Simulation summary

r²SCAN predicts that HfZr4 (I4/m) has an energy of formation of 0.06 eV per atom.